Within optB88-vdW, the (010) facet of Fe4Co [Fmmm, no. 69] (7.9 Å slab) is found to have a total magnetic moment per atom of 2.34 μB/atom.
Within r²SCAN+rVV10, an I_Te center in Ag2CdSnTe4 [I-42m, no. 121] (site fraction 1/16) (remark: doubtful) is found to have an energy of substitution of -0.18 eV.
A neutral Pt-on-Al antisite (next to 6 Al and 6 Cu) in PtCu3Al3 [R3m] (28-atom cell, from the pure elements) was studied in HSE06 hybrid DFT (remark: doubtful: it includes the strain energy of another functional's geometry), where its defect formation enthalpy ΔH_f equals -1.43 eV.
Within HSE06+D3(BJ), HfTa2Pt2S10 [P-1, no. 2] is found to have a N(E) within ~0.4 eV of E_F of 0.217 states/eV per atom.
Within HSE06+D3(BJ), a Te_Se center (site 2 of 2) in InSbSe [Cm, no. 8] (site fraction 1/12) is found to have a computed largest gap near E_F of 1.527 eV and a computed energy gap between occupied and unoccupied states of 1.527 eV.
Y2ZnMnO6 [C2/m, no. 12] was studied in HISS, where its computed largest gap near E_F equals 3.955 eV, its computed energy gap between occupied and unoccupied states equals 3.955 eV and its maximum spin magnetic moment on a single atom equals 2.781 μ_B.
Within DFT (PBEsol), the (100) facet of Mg2ZrRh [I4/mmm, no. 139] (8.6 Å slab) is found to have a computed bandgap of 0.00 eV.
Ag2Ga3Sn3 [C222, no. 21] was studied in HSE06 hybrid DFT (remark: doubtful: it relaxed to a cell whose proportions differ from the given one's by over 8%), where its computed bandgap equals 0.00 eV.
Within TM, VTeSe4 [P-1, no. 2] is found to have a N(E) within ~0.4 eV of E_F of 0.411 states/eV per atom.
Within r2SCAN meta-GGA, Mg2GeS2Te [Cm] is found to have a unit-cell parameter a of 6.749 Å, a lattice constant b of 3.896 Å, a unit cell dimension c of 9.660 Å, a ρ_calc of 4.092 g cm⁻³, a mean NN distance of 2.662 Å and an avg. distance from Ge to its 6 NNs of 2.846 Å.
The (0001) surface of Ti2VMo2 [R-3m] (4.5 Å film) was studied in r2SCAN meta-GGA, where its N(E) within ~0.2 eV of E_F equals 1.005 states/eV per atom.
A Se_Te center in TiSnTe4 [I-4, no. 82] (site fraction 1/32) was studied in rev-vdW-DF2, where its energy of substitution equals -0.46 eV.
Within MACE-MPA-0 (machine-learned potential), Mg2ZnHgSe2Te2 [Amm2, no. 38] is found to have a bulk elastic modulus of 40 GPa.
Within HSE12s, a (001) surface slab of MgPd2As (roughly 8 angstroms thick, using the ordered phase's crystallographic axes, outermost magnesium atoms replaced by zinc) is found to have a N(E) within ~0.2 eV of E_F of 0.385 states/eV per atom.
A Cu_Ga center in L12 Fe3Ga (site fraction 1/8) was studied in DFT (PBEsol), where its N(E) within ~0.4 eV of E_F equals 0.772 states/eV per atom, its electron spin polarization in an energy window around E_F equals -7.38 %, its cell spin magnetic moment equals 54.51 μ_B and its maximum spin magnetic moment on a single atom equals 2.330 μ_B.
Within DFT (PBEsol), a Rh_Ir center (4-fold site) in BaIr2Sn2 [Cmme, no. 67] (site fraction 1/12) is found to have a N(E) within ~0.4 eV of E_F of 0.604 states/eV per atom.